Simulation summary

When ordered Hf0.25Ti0.75Sn2 (P422) is calculated with PET-OMat-S (machine-learned potential) (remark: doubtful: the cell and its end members may not have kept one structure), the energy relative to the composition-weighted average of HfSn2 and TiSn2 in their I4/mcm forms is 2.693 meV per atom.